{"compound": "orthorhombic LiTaO3", "space_group": "Pnma, no. 62", "experiment": "LiTaO3 (R3c): band gap = 4.7 eV", "method": "r2SCAN", "calculated bandgap energy [eV]": 3.2}
{"compound": "orthorhombic MgFeSiO4", "space_group": "Pnma, no. 62", "method": "r²SCAN+U", "net spin moment [Bohr magnetons per atom]": 0.0}
{"compound": "tetragonal FePd2Au", "space_group": "I4/mmm, no. 139", "method": "r2SCAN", "net spin moment [Bohr magnetons per atom]": 1.0}
{"compound": "Ni2TaSi", "space_group": "Cmcm", "method": "r2SCAN", "cell volume per atom [Å^3/atom]": 13}
{"compound": "orthorhombic Mg2FeScMo2O8", "space_group": "Pmma, no. 51", "method": "r²SCAN+U", "E_f [eV atom⁻¹]": -2.6}
{"compound": "monoclinic Ca3Hf2Ge", "space_group": "Pc, no. 7", "method": "r2SCAN", "calculated density [g/cm³]": 4.92, "decomposition energy (negative if stable) [meV per atom]": 71, "crystal binding energy relative to isolated atoms [eV atom⁻¹]": 4.10, "total DOS at the Fermi energy [per eV per atom]": 0.45}
{"compound": "rhombohedral MgCrF6", "space_group": "R-3, no. 148", "method": "r²SCAN+U", "net spin moment [Bohr magnetons per atom]": 0.2}
{"compound": "tetragonal Mn2TiO6", "space_group": "P42/mnm, no. 136", "method": "r²SCAN+U", "cell volume per atom [Å^3/atom]": 10}
{"compound": "rhombohedral MgAl2SiO6", "space_group": "R-3m, no. 166", "method": "r2SCAN", "cell volume per atom [Å^3/atom]": 11}
{"compound": "CrV3O6", "space_group": "P1", "method": "r²SCAN+U", "cell volume per atom [Å^3/atom]": 10}
{"compound": "monoclinic NaAlTe2", "space_group": "C2/m, no. 12", "method": "AFQMC on cohesion (against r²SCAN)", "AFQMC correction to the cohesive energy [eV atom⁻¹]": 0.05}
{"compound": "monoclinic Ba2OsC2", "space_group": "C2/m, no. 12", "method": "r2SCAN", "net spin moment [Bohr magnetons per atom]": 0.0}
{"compound": "rhombohedral TiGeF6", "space_group": "R3, no. 146", "method": "r2SCAN", "calculated bandgap energy [eV]": 3.9}
{"compound": "tetragonal CoRhZn2", "space_group": "I4/mmm, no. 139", "method": "r2SCAN", "E_f [eV atom⁻¹]": -0.2}
{"compound": "VB2O4", "space_group": "P21", "method": "r²SCAN+U", "E_f [eV atom⁻¹]": -2.5}
{"compound": "orthorhombic Pt3Cr3Te4", "space_group": "Cmmm, no. 65", "method": "r2SCAN", "calculated density [g/cm³]": 8.82, "decomposition energy (negative if stable) [meV per atom]": 540, "crystal binding energy relative to isolated atoms [eV atom⁻¹]": 3.57, "total DOS at the Fermi energy [per eV per atom]": 0.51}
{"compound": "tetragonal PbZrF8", "space_group": "I-4m2, no. 119", "method": "r2SCAN", "cell volume per atom [Å^3/atom]": 13}
{"compound": "tetragonal Mn2RuSn", "space_group": "I-4m2, no. 119", "method": "r2SCAN", "E_f [eV atom⁻¹]": -0.2}
{"compound": "tetragonal LaMn3AlN4", "space_group": "P42/m, no. 84", "method": "r2SCAN", "calculated density [g/cm³]": 5.93, "decomposition energy (negative if stable) [meV per atom]": 35, "crystal binding energy relative to isolated atoms [eV atom⁻¹]": 5.04, "total DOS at the Fermi energy [per eV per atom]": 0.19}
{"compound": "monoclinic Zn3AlCrN4", "space_group": "P21/c, no. 14", "method": "r2SCAN", "calculated E_g^dir [eV]": 2.02}
{"compound": "NiPd2Zn", "space_group": "Fm-3m", "method": "r2SCAN", "largest site-resolved magnetic moment [Bohr magnetons]": 0.90, "magnetisation μ_0M [T]": 0.20, "absolute DOS spin polarization at E_F [%]": 77, "ferromagnetic stabilization energy relative to the lowest competing magnetic order [meV per magnetic atom]": 13}
{"compound": "tetragonal Mg2V5O8", "space_group": "P42/mmc, no. 131", "method": "r²SCAN+U", "calculated density [g/cm³]": 4.79, "decomposition energy (negative if stable) [meV per atom]": 86, "total DOS at the Fermi energy [per eV per atom]": 0.16}
{"compound": "hexagonal Zr3C2Sb", "space_group": "P63/mmc, no. 194", "method": "r2SCAN", "shear modulus [GPa]": 85, "E-modulus [GPa]": 218}
{"compound": "hexagonal Cr3TeSe2", "space_group": "P63/mmc, no. 194", "method": "r²SCAN+rVV10", "calculated density [g/cm³]": 6.02, "decomposition energy (negative if stable) [meV per atom]": 61, "crystal binding energy relative to isolated atoms [eV atom⁻¹]": 3.75, "total DOS at the Fermi energy [per eV per atom]": 0.36}
{"compound": "ScV2Ge", "space_group": "Pmmm", "method": "r2SCAN", "E_f [eV atom⁻¹]": -0.5}
{"compound": "ZnSnWSe5", "space_group": "P-1", "method": "r²SCAN+rVV10", "E_f [eV atom⁻¹]": -0.6}
{"compound": "monoclinic CsFeSe2", "space_group": "C2/m, no. 12", "method": "r²SCAN+rVV10", "net spin moment [Bohr magnetons per atom]": 0.0}
{"compound": "tetragonal Cr2IrO6", "space_group": "P42/mnm, no. 136", "system": "j: 0.4, double counting: following, bands: pbesol, kelvin: 600", "method": "PBEsol+DMFT at 600 K with J = 0.4 eV", "magnetic-ion PDOS normalized to the total DOS at the poorer DMFT gap edge (0 when the gap is absent or determined by a wide band) [%]": 0.00}
{"compound": "monoclinic Cr2GaGe", "space_group": "P21, no. 4", "method": "r2SCAN", "cell volume per atom [Å^3/atom]": 15}
{"compound": "orthorhombic Ti3Ru2Ir3Si2O20", "space_group": "Cmm2, no. 35", "method": "r²SCAN+U", "E_f [eV atom⁻¹]": -2.1}
{"compound": "tetragonal BaC2", "space_group": "I4/mcm, no. 140", "method": "r2SCAN", "cell volume per atom [Å^3/atom]": 20}
{"compound": "monoclinic CuMgNiCoSe4", "space_group": "P21/m, no. 11", "method": "r²SCAN+rVV10", "cell volume per atom [Å^3/atom]": 18}